r2SCAN run on B3AlP3Sb (space group Cm) finished: volume per atom = 15.3 Å³ per atom
rev-vdW-DF2 run on InAu2Bi (space group P1, No. 1) finished: mean density of states in a window of roughly ±0.4 eV centred on EF = 0.392 states/eV per atom
PBEsol run on HfIr (space group P4/mmm, No. 123) finished: mean density of states in a window of roughly ±0.2 eV centred on EF = 0.747 states/eV per atom, mean Fermi speed = 5.186 10⁵ m/s
rVV10 run on WOI4 (space group I4/m) finished: volume per atom = 31.4 Å³ per atom
r2SCAN run on rock-salt TiN (space group Fm-3m), -1.2% biaxial strain in the (111) plane finished: in-plane ρλ product = 5.880 10⁻¹⁶ Ω m², ρ0λ along c = 6.066 10⁻¹⁶ Ω m², total energy per atom referenced to zero strain = 5.052 meV per atom, mean in-plane stress σ∥ (positive = tensile) = -7.421 GPa
HSE06 run on TaNb3B2C2 (space group Cm, No. 8) finished: formation energy = -0.43 eV/atom
PET-OMAD-S (machine-learned potential) run on AgCu2Zn4 (space group I4/mmm, No. 139) (remark: without LO-TO splitting) finished: highest phonon wavenumber at q = 0 (without LO–TO splitting) = 275 cm-1
r2SCAN run on Rb2AcYS4 (space group P2/m) finished: mean separation ⟨d⟩ between sulfur and its 6 closest neighbors = 3.142 Å